{"compound": "ordered Mg0.5Zn0.5O", "space_group": "Cm", "system": "neutral Mg vacancy (V_Mg) (site 3 of 4), 32-atom supercell", "method": "GGA-PBE", "total spin magnetic moment of the cell [Bohr magnetons]": 2, "highest spin magnetic moment among all atomic sites [Bohr magnetons]": 0.381}
{"compound": "TiSiC2", "space_group": "P3m1", "system": "Sb replacing Si (Sb_Si) (site 1 of 2), substituted fraction x = 1/8", "method": "GGA-PBE", "total spin magnetic moment of the cell [Bohr magnetons]": 1, "highest spin magnetic moment among all atomic sites [Bohr magnetons]": 0.088}
{"compound": "Be4TeO7", "space_group": "F-43m", "system": "neutral H at an interstitial site (H_i), 48-atom supercell", "method": "GGA-PBEsol", "remark": "doubtful", "total spin magnetic moment of the cell [Bohr magnetons]": 0.407, "highest spin magnetic moment among all atomic sites [Bohr magnetons]": 0.083}
{"compound": "brookite TiO2", "space_group": "Pbca", "system": "Sb replacing Ti (Sb_Ti), substituted fraction x = 1/16", "method": "HSE06 hybrid DFT", "remark": "doubtful", "total spin magnetic moment of the cell [Bohr magnetons]": 1}